{"formula": "tetragonal TiZnGa2", "sg": "#123", "case": "Zn_Ti^× defect, 32-atom simulation cell", "xc": "PBEsol", "DOS within ~0.4 eV of E_F [states/eV per atom]": 0.396}
{"formula": "ZrTiN2", "sg": "R-3m", "xc": "PBE", "DOS within ~0.2 eV of E_F [states/eV per atom]": 0.388}